formula; symmetry; case; functional; result
Au₃Y₃Sb₄; I4̄3d; temperature: 600, bands: hse06, carriers: holes, doping: 19; r2SCAN's bands fitted to HSE06's (with spin-orbit coupling); bandgap of the input band structure (HSE06 with SOC) 0.87 eV
AlV₃Zr₂; P6₃/mmc; -; r²SCAN; "calculated density 5.72 g/cm³; energy above the convex hull of competing phases 49 meV per atom; cohesive energy of the solid 4.97 eV/atom; D(EF) 0.94 per eV per atom"
SnTaS2; P63/mmc; element: Sn; r2SCAN+rVV10; "maximum isomer shift difference Δδ between ¹¹⁹Sn sites 0.00 mm/s; ¹¹⁹Sn quadrupole splitting 1.28 mm/s"
Sr2MgBi2; Cmc21; -; r2SCAN+rVV10; calculated bandgap energy 0.99 eV
VCrO₄; Pmn2₁; gap: HSE06, wavelength: 193, thickness: 500; an independent-particle absorption spectrum (r2SCAN+U, shifted to HSE06's gap); "calculated absorption onset relative to the band gap 0.27 eV; refractive index n (λ = 193 nm) 2.21; birefringence Δn at 193 nm 0.310"
Sn₂AgLiSi₃As₆; I222; -; r2SCAN+rVV10; net magnetic moment μ 0.00 Bohr magnetons per atom
NbTiB₄; Cmcm; -; r²SCAN; phonon-limited resistivity at 300 K along the most conductive direction (r2SCAN) 5.60 uOhm cm
AlYTeO₆; P312; temperature: 300; Boltzmann equation in PET-MAD, on a structure that the potential relaxed and DFT didn't; "mean LTC at 300 K (phonon Boltzmann equation, machine-learned force field) 12.66 W m⁻¹ K⁻¹; lattice thermal conductivity along the most conductive direction at 300 K from the Boltzmann transport equation with a machine-learned potential 13.41 W m⁻¹ K⁻¹; smallest principal value of the MLIP-based BTE lattice thermal conductivity tensor at 300 K 11.16 W m⁻¹ K⁻¹; lattice thermal conductivity anisotropy ratio κ_max/κ_min at 300 K (BTE, machine-learned potential) 1.20; isotopically pure mean κL at 300 K (MLIP, BTE) 12.80 W m⁻¹ K⁻¹; average fractional linewidth Γ/ω at T = 300 K from the phonon BTE with an ML potential 0.88 %"
GaSbSe; P3̄m1; -; r2SCAN+rVV10; "shear modulus μ 17 GPa; elastic modulus 43 GPa"
sulvanite-type TaCu₃Te₄; -; temperature: 900, bands: hse06, carriers: electrons, doping: 19; perturbation theory (r2SCAN); ε∞ (AMSET input) 8.4
ordered Cu₃Ta₀.₅Nb₀.₅Te₄; F4̄3m; temperature: 300; Boltzmann equation in PET-MAD, on a structure that the potential relaxed and DFT didn't; "mean LTC at 300 K (phonon Boltzmann equation, machine-learned force field) 5.40 W m⁻¹ K⁻¹; lattice thermal conductivity along the most conductive direction at 300 K from the Boltzmann transport equation with a machine-learned potential 5.40 W m⁻¹ K⁻¹; smallest principal value of the MLIP-based BTE lattice thermal conductivity tensor at 300 K 5.40 W m⁻¹ K⁻¹; lattice thermal conductivity anisotropy ratio κ_max/κ_min at 300 K (BTE, machine-learned potential) 1.00; isotopically pure mean κL at 300 K (MLIP, BTE) 5.48 W m⁻¹ K⁻¹; average fractional linewidth Γ/ω at T = 300 K from the phonon BTE with an ML potential 1.33 %"
Ga₂MnS₄; I4̄; -; HSE; net magnetic moment μ 0.00 Bohr magnetons per atom
Ti₄Sc₃Ge₂N₁₀; P1̄; -; r²SCAN; "shear modulus μ 95 GPa; elastic modulus 220 GPa"
YCl₃; R3̄c; -; HSE; calculated bandgap energy 5.98 eV
kesterite ZnCu₂GeS₄; -; -; AMSET without the carriers' screening of phonons (r2SCAN's bands fitted to HSE06's, with spin-orbit coupling); "POP share of the total hole scattering rate at 600 K (pure crystal) 94 %; best-to-worst-axis S²σ ratio at 600 K from AMSET, at the hole concentration that maximises the best-axis S²σ 1.0; peak thermoelectric power factor (PF) for holes along the most favorable axis calculated with AMSET at 600 K 30.0 μW/(cm K²); electrical conductivity σ computed with AMSET for 10¹⁹ cm⁻³ hole doping at 600 K 25 S/cm; AMSET-calculated mobility at 600 K for a hole concentration of 10¹⁹ cm⁻³ 16 cm² V⁻¹ s⁻¹"
Y2ScS3; P63/mmc; -; r²SCAN; "shear modulus μ 50 GPa; elastic modulus 129 GPa"